| Crystal | Space group | System | Functional | Remark | Work function Φ [eV] |
|---|---|---|---|---|---|
| monoclinic Ta3Nb2VC6(010) surface | C2/m | 14.0 Å thick layer | DFT (PBEsol) | - | 3.96 |
| orthorhombic Ga3NAsSb(100) surface | Imm2 | 7.5 Å thick layer | SCAN+rVV10 | - | 4.59 |
| monoclinic Ba6PN2(010) surface | C2/m | 6.2 Å thick layer | HSE06 hybrid DFT | - | 2.38 |
| Ni5AsTe2 | - | point defect P_As in a sheet, 1 of 4 replaced | DFT-LDA | - | 4.17 |
| monoclinic Ag5Sn(100) surface | C2/m | 9.5 Å thick layer | mBEEF | - | 4.52 |
| tetragonal ordered InP0.2As0.8(100) surface | I4/mmm | 4.0 Å thick layer | DFT (PBEsol) | - | 4.70 |
| Mg5Sb | Cmmm | (100) surface, 6.6 Å film | HSE06 hybrid DFT | - | 3.83 |
| NiAs-type AlP | P63/mmc | (10-10) surface, 15.5 Å film | MGGAC | - | 6.30 |
| orthorhombic ScGe3(001) surface | Cmcm | 9.5 Å thick layer | TASK | - | 4.06 |
| orthorhombic La2Ni2Ga(100) surface | Cmmm | 9.8 Å thick layer | HSEsol+SOC | - | 2.98 |
| monoclinic V2CuGa(010) surface | P2_1/m | 9.4 Å thick layer | DFT (PBEsol) | - | 4.06 |
| hexagonal Co5Al(10-10) surface | P-62m | 11.2 Å thick layer | DFT (PBEsol) | - | 4.63 |
| tetragonal TiNbO4(110) surface | I4_1md | 7.1 Å thick layer | DFT-LDA | - | 4.74 |
| rhombohedral Sr2NiCu(11-20) surface | R3m | 4.2 Å thick layer | r2SCAN meta-GGA | - | 2.87 |
| Sc3Rh2 | - | (0001) thin film, ~11 Å thick | r2SCAN meta-GGA | - | 2.82 |
| cubic CoNiCuAl(110) surface | F-43m | 7.9 Å thick layer | SCAN+rVV10 | doubtful | 4.88 |
| monoclinic Hf5C4N(100) surface | C2/m | 14.1 Å thick layer | r2SCAN+D3(BJ) | - | 4.12 |
| monoclinic WTaAs3(001) surface | C2/m | 8.0 Å thick layer | r2SCAN+SOC | - | 4.60 |
| BaRh2In | - | (10-10) thin film, thickness ≈ 12 Å, indices referred to the ordered cell, Ir substituted for the outermost Rh | HSE12 | doubtful | 3.06 |
| tetragonal AuAg2In(100) surface | I4/mmm | 6.1 Å thick layer | r2SCAN+SOC | doubtful | 4.40 |
| LaTlI | - | point defect Ra_La in a sheet, 1 of 8 replaced | HISS | - | 4.50 |
| orthorhombic Zr2Co2Al(010) surface | Immm | 13.0 Å thick layer | HISS | - | 3.83 |
| monoclinic Ca3Mg2Ga4(010) surface | C2/m | 9.0 Å thick layer | r2SCAN meta-GGA | - | 3.45 |
| tetragonal AgCu7(110) surface | P4/mmm | 5.5 Å thick layer | r2SCAN+D3(BJ) | - | 4.52 |
| tetragonal La2SbTe3(100) surface | P4/nmm | 6.6 Å thick layer | DFT (PBEsol) | - | 4.08 |
| orthorhombic WP(110) surface | - | 7.0 Å thick layer | HSE06 hybrid DFT | - | 4.68 |
| orthorhombic Y2GeSb(001) surface | Cmcm | 8.2 Å thick layer | r2SCAN meta-GGA | - | 3.50 |
| Mg5Pd6Sn | P2/m | (001) surface, 13.2 Å film | HSE06 hybrid DFT | - | 4.12 |
| YAu | - | (100) thin film, ~11 Å thick | DFT-LDA | - | 2.98 |
| Ca3Sn | P63/mmc | (10-11) surface, 8.2 Å film | DFT (PBEsol) | - | 3.20 |
| ZrTiSn | - | (001) thin film, thickness ≈ 8 Å, indices referred to the ordered cell, Pb substituted for the outermost Sn | DFT (PBEsol) | - | 3.61 |
| tetragonal RhCo(110) surface | I4_1/amd | 6.4 Å thick layer | HSE06 hybrid DFT | - | 4.45 |